DFT results

[GGA-PBE] ordered Cd0.5Mg0.5S (space group P3m1, trigonal), copper substitutional on cadmium, sublattice concentration 1/9: calculated largest energy gap near the Fermi level = 1.574 eV, calculated E_LUMO − E_HOMO = 0.000 eV
[DFT-LDA] TaW2MoSe8 (space group P3m1, trigonal): electronic density of states near the Fermi level (within about 0.4 eV) = 0.202 states/eV per atom